Simulation summary

Ge(110) with a single hydrogen atom chemisorbed on each first-layer germanium atom, etch step (*Ge)(*GeH)Ge(OH)2 + H2O(g) + H2O(g) → (*Ge)Ge(OH)3 + *GeH2 + H2O(g) (H2O breaking the Ge-Ge chain bond, with a second H2O as the proton's relay; once the site has reacted with 1 H2O), in-plane cell area of 1.36 nm²; r2SCAN+rVV10 (remark: the saddle covers only a later part of the step); change in the cell's outward dipole (at the transition state, from the surface before the step): 0.17 e Å
oxidation of the Si-C bond in the SiC-or-SiCO model cluster Si(OH)2F-CH2SiH3 by H2O2 in water, 3 extra explicit H2O, [etchant] = 1 M, multistep oxidation pathway; PBE0-D3(BJ)/SMD//B3LYP-D4 (remark: this method missed its lab check); Gibbs energy of the reactant complex relative to the separated reactants (25 °C): 17.5 kJ/mol; Gibbs energy of the intermediate relative to the separated reactants (adduct, 25 °C): 65.3 kJ/mol; Gibbs energy of the second transition state relative to the separated reactants (C-O forms, Si-C breaks, O-O breaks and H transfer, 25 °C): 128.8 kJ/mol; Gibbs energy of the product complex relative to the separated reactants (25 °C): -292.4 kJ/mol
amorphous In-Ga oxide (In:Ga = 1:1), O atom (bonded to 2 In and 2 Ga; 2.85 Å from the defect) at interstitial H (charge -1; as H on metal; nearest metals Ga at 1.5 Å, In at 2.0 Å, In at 2.8 Å, Ga at 3.1 Å and In at 3.5 Å); DFT (r2SCAN) (remark: such values missed their lab check; a learned potential made the glass; usually not the lowest form at this charge); quadrupole coupling C_Q of ¹⁷O: 2.03 MHz; field-gradient asymmetry η: 0.71
tetragonal (P42/nmc) ZrO2 with Sr on 3.12% of the cation sites and Nb on 6.25% of the cation sites, stress-free, one quasi-random Zr29Nb2SrO64 cell; DFT (LDA) (remark: the same calculation in r2SCAN+rVV10 missed its lab check); energy relative to the polar Pca21 phase: -7.6 meV per formula unit
bare GeO2 rutile (110), etch step *OH + *OH → *O + H2O(g) (H2O forming from OH and a neighbouring OH; once the site has reacted with 2 HCl), in-plane cell area of 1.07 nm²; rev-vdW-DF2//r2SCAN+rVV10 (remark: not checked against measurements; a better way to the gas may need less; sensitive to the slab's thickness); desorption energy of the gaseous product: 1.67 eV
a shorted capacitor of polar (Pca21) Hf0.5Zr0.5O2 (001) between O-ended IrO2(100) electrodes, 8 cation planes thick, ordered alloy, rutile IrO2 strained to fit the film, abrupt single-domain model, polarization counted from cubic fluorite, with 1/2 O removed and 1/2 F added for each outermost cation at its top interface, polarized toward the top interface; PBEsol on r2SCAN+rVV10 geometries (remark: not checked against measurements; an electrode reconstructed; the film became distorted at an interface; the reference film became distorted at an interface; includes any change in the interface's reconstruction); energy change from the stoichiometric interface (relative to O2 and F2 at 0 K, uncorrected): -0.65 eV per O replaced
gaseous Nb(NtBu)Br2, name: dibromo(tert-butylimido)niobium; G0W0@ωB97X-D3(BJ)//ωB97X-D3(BJ) (remark: not checked against measurements); binding energy of occupied level 7 (counted from the highest, with levels of like energy grouped): 11.1 eV; binding energy of occupied level 8 (counted from the highest, with levels of like energy grouped): 11.9 eV; binding energy of occupied level 9 (counted from the highest, with levels of like energy grouped): 12.4 eV; binding energy of occupied level 10 (counted from the highest, with levels of like energy grouped): 12.6 eV; binding energy of occupied level 11 (counted from the highest, with levels of like energy grouped): 12.9 eV; binding energy of occupied level 12 (counted from the highest, with levels of like energy grouped): 13.5 eV
SiH3CH3 adsorbed on tetragonal MoSi2(110) with mixed Mo/Si termination; detailed balance with unit sticking on rev-vdW-DF2 (remark: this method missed its lab check on binding energies); log10 of the desorption rate constant in s⁻¹ (200 °C): 1.5; log10 of the desorption rate constant in s⁻¹ (300 °C): 4.0; log10 of the desorption rate constant in s⁻¹ (400 °C): 5.7
N adatom on Si-precovered tetragonal WSi2(112) (Si termination plus 14.5 Si adatoms/nm²), A = 1.24 nm²; r2SCAN+rVV10//rev-vdW-DF2 (remark: the same calculation in rev-vdW-DF2 missed its lab check on clean surfaces; the search may have missed a lower arrangement of the layer); formation energy (against NH3(g) and H2(g)): -0.96 eV; change in adsorption energy from the clean surface (positive if weaker): -0.92 eV
cluster of 5 Fe atoms on the clean β-Si3N4(0001) surface, lowest-energy structure found, unreacted with the surface; r2SCAN+rVV10 (remark: this method missed its lab check; an atom lies within the surface; the surface is metastable, as it has a lower form); energy to detach one atom as an isolated adatom: -1.43 eV
α-alumina, calcium–fluorine complex (CaAl–FO), charge +2, spin 1, about C1 symmetry, nucleus: Al with 6 O at 1.80 to 2.13 Å, 6.47 Å from the atom with the most spin; DD-PBE0 on HSE06 geometries; quadrupole coupling eQVzz/h of ²⁷Al: -6.69 MHz; net spin on the atom (in its Voronoi cell): -0.008 electrons
hydroxylated hexagonal La2O3(0001) (10.0 OH/nm²), surface O atom (bonded to H and 3 La, and to Hf of the adsorbate; donating an H bond to N; 0.2 Å below the adsorbate-free surface's top heavy atom) beside the adsorbed product of the step O-Hf(NEtMe)3* + H2O → O-Hf(NEtMe)2(OH)* + HNEtMe (earlier: Hf(NEtMe)4 binds at O-H and loses NEtMe as HNEtMe), adsorbate coverage of 0.83 per nm²; PBEsol ΔSCF on r2SCAN+rVV10 geometries (remark: its lab check passed, but had no case like this; one of several forms of this termination; the surface is metastable, as it has a lower form; the substrate's O line converged slowly; the product may have lower forms; a little less sure, as it converged slowly); core-level O 1s binding-energy shift (relative to the substrate's own line): 1.57 eV
amorphous SiO2 with an areal fluorine density of 4.1 atoms/nm², etch step (*O)SiF3 + HF(g) + HF(g) → *OH + HF(g) + SiF4(g) (HF breaking the last Si-O back bond, with a second HF as the proton's relay; once the site has reacted with 2 HF), four-coordinate Si site, Si-F = 1.56/1.57/1.57 Å and Si-O = 1.60 Å in the initial state, 1.60 Å bond dissociates, 1.45 nm² periodic cell; r2SCAN+rVV10 (remark: this method missed its lab check on barriers; one patch of a glass that a learned potential made; one site of one small amorphous model; the surface is metastable, as it has a lower form); activation barrier (from the adsorbed state): 1.06 eV; transition-state energy (relative to the separated reactants): 0.03 eV; reverse barrier (from the adsorbed products): 0.76 eV
a-In-Zn-O (In:Zn = 2:1) containing an O_i defect, at a site where it sits at charge 0 as a peroxide ion, one O bonded to In at 2.21, 2.27 and 2.27 Å, the other O to In at 2.09, 2.36 and 2.64 Å; DFT (r2SCAN) (remark: a learned potential made the glass; not checked against measurements, and a related check on crystals missed; a single hole may be bound too weakly; one site in one model; includes a lasting rearrangement of the glass); effective correlation energy U: 0.22 eV
amorphous InGaZnO_x (In/Ga/Zn molar ratio 2/1/3), Ga atom (bonded to 4 O at 1.82 to 1.84 Å), melt-quench model no. 5, without defects; HSE06 on r2SCAN geometries (remark: such values missed their lab check; a learned potential made the glass; the sign means little, as η is near 1); quadrupole coupling C_Q of ⁷¹Ga: 13.6 MHz
selenium-substituted ZnO in the wurtzite structure at an anion-site concentration of 2.08%, stress-free conditions, Zn48O47Se computational cell, concerted polarization reversal of the whole cell via the layered hexagonal geometry; DFT (PBEsol) (remark: not checked against measurements); switching barrier: 130.4 meV per formula unit; energy of the reversed state relative to the start, with the dopants left in place: 0.0 meV per formula unit; spontaneous polarization (half the charge switched along c): 84.9 μC/cm²
bare Mo(110), C atom (bonded to 3 H and N; one of 4 alike) of intact adsorbed W(NtBu)2(NMe2)2, coverage 0.65 per nm²; r2SCAN on r2SCAN+rVV10 geometries (remark: partly dissociated, with a bond stretched by over 18%; at best metastable, as a reacted form is lower); Bader charge of C (ground state): 0.32 e; Bader charge of C (with the core hole, counting its charge): -0.80 e; adsorbate's gain of Bader electrons with the core hole (which overstates the charge transfer): 0.57; range of the initial-state C 1s shifts over the like atoms (highest less lowest): 0.31 eV
Nb4N3 (I4/mmm), vacancy-mediated zirconium diffusion, on the Nb sublattice, in a pair with one Nb vacancy; RPBE on r2SCAN geometries (remark: not checked against measurements; activation energies built on it missed their lab check); migration barrier (within the (001) plane): 3.76 eV; upper bound on the migration barrier (in all three dimensions): 4.14 eV; top of the highest hop in which the guest moves (above the lowest guest-vacancy pair): 2.85 eV
monoclinic ZrO2 (P21/c), Co on Zr's site, charge +2, spin 5/2, about C1 symmetry, nucleus: Co with 6 O at 1.73 to 2.18 Å, part of the defect and with the most spin; r2SCAN on HSE06 geometries (remark: transition-metal guests' couplings missed their lab check; a lower, rearranged state exists; the ground state is unsure; the orbital term is left out, and may be large; in a test radical the isotropic part was over 25% off the all-electron value); isotropic ⁵⁹Co hyperfine coupling a: -47.8 MHz; axial ⁵⁹Co hyperfine coupling b (A∥ = a + 2b): -22.8 MHz
Ir(111)-(2×2) with 0.25 ML of O in fcc sites, F atom (bonded to C, and to Ir of the surface) of intact adsorbed CF3, adsorbate coverage of 0.98 per nm²; r2SCAN+rVV10 (remark: a bond of the surface opens); bond length F-C: 1.46 Å; bond length F-Ir (to the surface): 2.34 Å; height above the adsorbate-free surface's top heavy atom: 1.1 Å
m-HfO2(-111) fluorinated to 18.3 F atoms/nm², one impact of a neutral 50 eV Kr atom, θi = 0°, b = 1.14 Å from F at +1.0 Å and 1.30 Å from Hf at −0.5 Å relative to the top, T_slab = 0 K; r2SCAN molecular dynamics (remark: not checked against measurements; a longer run might end differently; one trajectory, not a mean); number of the slab's bonds left broken (between the atoms that remain, after relaxing): 3; number of new bonds in the slab (between the atoms that remain, after relaxing): 1
AlN (aluminum nitride), nickel atom occupying an aluminum lattice site (NiAl), charge +1, spin 1, about C3v symmetry, nucleus: N with 1 Ni at 1.89 Å and 3 Al at 1.90 to 1.94 Å, 1.89 Å from the atom with the most spin, mean of 3 alike; DD-PBE0 on HSE06 geometries (remark: may be spin-contaminated); isotropic ¹⁴N hyperfine coupling a: 10.9 MHz; axial ¹⁴N hyperfine coupling b (A∥ = a + 2b): 4.40 MHz; quadrupole coupling eQVzz/h of ¹⁴N: 1.82 MHz; net spin on the atom (in its Voronoi cell): 0.199 electrons
ordered Hf0.5Zr0.5O2 (Pc), strontium–tungsten complex (SrHf–WHf), polar orthorhombic phase, Hf and Zr in alternate (001) planes, charge +1, spin 1/2, about C1 symmetry, nucleus: O with 1 Hf at 2.08 Å, 1 O at 2.08 Å, 1 Zr at 2.10 Å and 1 Sr at 2.32 Å, with the most spin; PBEsol on HSE06 geometries (remark: this charge is never the stable one); isotropic ¹⁷O hyperfine coupling a: -36.4 MHz; axial ¹⁷O hyperfine coupling b (A∥ = a + 2b): -78.8 MHz; quadrupole coupling eQVzz/h of ¹⁷O: -7.65 MHz; net spin on the atom (in its Voronoi cell): 0.501 electrons
gaseous MgF2, name: magnesium difluoride; G0W0@ωB97X-D3(BJ)//ωB97X-D3(BJ); binding energy of occupied level 1 (counted from the highest, with levels of like energy grouped): 13.9 eV
superlattice built from repeated rutile TiO2/ZrO2 (101) bilayers, (m, n) = (3, 1) cation layers, stress σ = 0, space group P21/c; r2SCAN+rVV10 (remark: not checked against measurements; the rutile cell can't hold a distortion that may lower it); share of O in the valence band edge: 0.98; share of Ti in the conduction band edge: 0.95
GaP (gallium phosphide), rhenium atom occupying a gallium lattice site (ReGa), charge 0, atom: Ga with 4 P at 2.36 to 2.38 Å, 3.9 Å from the defect; HSE06 ΔSCF on r2SCAN geometries (remark: such values missed their lab check, which had only other elements; one k-point can split like atoms by about 0.3 eV); core-level Ga 2p binding-energy shift (relative to the perfect crystal): -0.11 eV
HCl-mediated splitting of the Ge–O bond in the GeF3-OSi(OH)3 cluster model of germanium silicate in aqueous media, associative route in 1 M pre-associated etchant with 3 extra explicit solvent waters; PBE0-D3(BJ)/SMD//B3LYP-D4 (remark: this method missed its lab check; the change with temperature is unreliable); log10 of the Eyring rate per bond in s⁻¹ (80 °C, 1 mol/L of preassociated etchant): 8.8
a-Ta2O5 between two TiN(001) contacts (5.2 extra O/nm²), Ta atom (bonded to 6 O at 1.87 to 2.18 Å; bonded to the added O; 3.2 Å into the amorphous Ta2O5 from the electrode's outer plane) at interstitial O (1.8 Å into the amorphous Ta2O5 from the electrode's outer plane) in a stack; PBEsol ΔSCF on r2SCAN geometries (remark: atoms' shifts narrowly missed their lab check; one small model of the interface; includes a wider rearrangement of the stack; a final state screened by an electron from the metal, up to 1 eV under the poorly screened one; the oxide's binding energies are probably too high); difference of the Ta 4f binding energy from that of gaseous TaF5 (the solid's counted from the Fermi level, and the gas's from the vacuum level): -10.06 eV
BaO:Ca (rock salt, 1 Ca_Ba in 16 f.u.), no external stress; DFT (LDA) (remark: not checked against measurements); energy relative to 0.937 rock-salt BaO + 0.063 rock-salt CaO: 45.7 meV per formula unit
Si–Si oxidation reaction between the HO2⁻ anion and the Si(SiH3)F2–SiH3 molecular cluster model of silicon in water, 6 extra explicit H2O, [etchant] = 1 M, multistep oxidation pathway; r2SCAN-D4/SMD//B3LYP-D4 (remark: this method missed its lab check; the change with temperature is unreliable; another of the molecules may react from a side branch more easily); log10 of the Eyring rate per bond in s⁻¹ (80 °C, 1 mol/L of etchant): 8.4
MgO (magnesium oxide), sodium–titanium complex (NaMg–TiMg), charge -1, spin 1, about C2v symmetry, nucleus: O with 6 Mg at 2.10 to 2.11 Å, 4.72 Å from the atom with the most spin, mean of 4 alike; r2SCAN on HSE06 geometries; quadrupole coupling eQVzz/h of ¹⁷O: 0.07 MHz; net spin on the atom (in its Voronoi cell): 0.001 electrons
atomic I adsorbed on Ru(0001) precovered with 1.3 dmpd per nm², 1.59 nm² cell, dmpd: 2,4-dimethylpentadienyl; rev-vdW-DF2; shortest bond from adsorbate I to surface Ru: 2.75 Å